Simulation summary

r2SCAN run on Si (elemental silicon) (No. 227), ordered Ge-for-Si substitution (1 per 2 Si sites), neutral SiGe cell of symmetry F-43m, in shear on (111) along [11-2], other stresses relaxed finished: strain normal to the plane (at 21% shear strain) = 0.2 %, strain normal to the plane (at 24.5% shear strain) = 0.1 %, strain normal to the plane (at 28% shear strain) = 0.0 %, strain normal to the plane (at 31.5% shear strain) = -0.3 %, strain normal to the plane (at 35% shear strain) = -0.7 %, strain normal to the plane (at 38.5% shear strain) = -1.0 %